Computed values

Calculations on CaMg2Ag4 [I4/mmm] with PBEsol+D3 yield a formation energy from the elements of -0.3 eV atom⁻¹.
Calculations on orthorhombic LuSiNO₂ [Imma, no. 74] with SevenNet-l3i5 (machine-learned potential) yield a formation energy from the elements of -2.3 eV atom⁻¹.